Calculated properties

compound; symmetry; case; functional; remark; result
Nb₅Ti; Cmmm; at 5 GPa; HSE03; -; density of states within about 0.2 eV of the Fermi level 1.200 states/eV per atom
MoNb; Imma; -; r2SCAN; -; "density of states within about 0.2 eV of the Fermi level 0.568 states/eV per atom; mean Fermi velocity 6.797 10⁵ m/s; shear modulus (Hill average) 80.67 GPa; Young's modulus (Hill average) 216.0 GPa; energy relative to the CsCl type structure 6.57 meV/atom; Poisson's ratio (Hill average) 0.339"
CuIrZr; Cmcm; at 10 GPa; PBEsol; -; density of states within about 0.2 eV of the Fermi level 0.565 states/eV per atom
NiAs-type SnAu; -; +1% uniaxial strain along [0001]; r2SCAN; -; "density of states within about 0.2 eV of the Fermi level 0.320 states/eV per atom; mean Fermi velocity 11.99 10⁵ m/s"
A15 AuV₃; Pm-3n; -0.8% biaxial strain in the (110) plane; r2SCAN; -; "density of states within about 0.2 eV of the Fermi level 1.614 states/eV per atom; energy relative to the unstrained cell 1.691 meV/atom; mean in-plane stress, positive in tension -2.449 GPa"
NbZrN₂; P4/mmm; +3.38% shear strain between [110] and [001]; WC; -; "density of states within about 0.2 eV of the Fermi level 0.453 states/eV per atom; mean Fermi velocity 8.177 10⁵ m/s"
Mo₃Ti₅; Cmmm; -; r2SCAN+SOC; -; density of states within about 0.2 eV of the Fermi level 1.218 states/eV per atom
Nb₂VN₃; Cm; -; HISS; -; density of states within about 0.2 eV of the Fermi level 0.034 states/eV per atom
Ag₃AsSe₄; P-43m; -; sX-LDA; -; density of states within about 0.2 eV of the Fermi level 0.256 states/eV per atom
Ge₂S₃; C2/m; -; TM; -; density of states within about 0.2 eV of the Fermi level 0.337 states/eV per atom
2Ha-TaSe₂; -; +1.6% uniaxial strain along [1-100]; LDA (VWN); -; density of states within about 0.2 eV of the Fermi level 0.842 states/eV per atom
Lu3N2; P-3m1; -; r2SCAN; -; "density of states within about 0.2 eV of the Fermi level 0.287 states/eV per atom; Drude plasma energy (mean over directions) 3.415 eV; Drude plasma energy (in the basal plane) 4.005 eV; Drude plasma energy (along c) 1.704 eV; resistivity times mean free path, ρλ (mean over directions) 21.77 10⁻¹⁶ Ω m²; resistivity times mean free path, ρλ (in the basal plane) 15.84 10⁻¹⁶ Ω m²"
MoNb₅; Cmmm; -; r2SCAN; -; density of states within about 0.2 eV of the Fermi level 1.220 states/eV per atom
rutile WO₂; -; +1% biaxial strain in the (100) plane, other dimensions held; PBEsol; -; "density of states within about 0.2 eV of the Fermi level 0.264 states/eV per atom; Drude plasma energy (mean over directions) 4.189 eV; resistivity times mean free path, ρλ (mean over directions) 15.97 10⁻¹⁶ Ω m²; energy relative to the unstrained cell 4.503 meV/atom; mean in-plane stress, positive in tension 6.423 GPa"
Ga₂Pd₂YLa; P-3m1; on the lattice of LaScPd2Ga2; PBEsol+SOC; -; density of states within about 0.2 eV of the Fermi level 0.681 states/eV per atom
ZnIrBa₂O₆; Fm-3m; -1% biaxial strain in the (001) plane; PBEsol; "not the ground state; doubtful: two programs disagree under PBEsol"; "density of states within about 0.2 eV of the Fermi level 0.387 states/eV per atom; spin polarisation near the Fermi level 33.47 %"